DFT results

With r2SCAN meta-GGA, we obtain for PdPt [I41/amd] a states at Fermi level with spin-orbit coupling of 1.48 per eV per atom.